Computed values

Compound & Functional & Remark & Result \\
\hline
(SiO$_2$)$_{0.726}$(Al$_2$O$_3$)$_{0.242}$(B$_2$O$_3$)$_{0.032}$ glass & r2SCAN+rVV10 & a learned potential made the glass & harmonic specific heat at 100 K 0.268 J/g·K; harmonic specific heat at 150 K 0.425 J/g·K; harmonic specific heat at 200 K 0.558 J/g·K; harmonic specific heat at 250 K 0.670 J/g·K; harmonic specific heat at 300 K 0.762 J/g·K; harmonic specific heat at 400 K 0.901 J/g·K \\
Si$_{0.66}$Zr$_{0.22}$Al$_{0.12}$O$_{0.496}$N$_{0.963}$ glass & r2SCAN+rVV10 & a learned potential made the glass & electronic dielectric constant 4.22; total static dielectric constant 12.0 \\